SrCdOSe (P63mc), on the lattice of BaCdOSe by GGA-PBEsol (remark: doubtful) → ε(0) 14.6
LiTa3O8 (Cm) by GGA-PBEsol → ε(0) 21.0
monoclinic BaSr3Mg2AsP3 (No. 8) by GGA-PBEsol (remark: doubtful) → ε(0) 15.8
tetragonal CdZn4SSe4 (No. 119) by GGA-PBEsol (remark: doubtful) → ε(0) 10.4
orthorhombic Zn3TeS2 (No. 24) by GGA-PBEsol (remark: doubtful) → ε(0) 18.4
orthorhombic ordered Ga0.25Al0.75N (No. 31) by r²SCAN → ε(0) 8.6
rhombohedral BaBi2ZrO6 (No. 148) by GGA-PBEsol → ε(0) 48.5
tetragonal Fr2RbH3 (No. 139), ε_biax = -3% in the (100) plane by GGA-PBEsol → ε(0) 11.3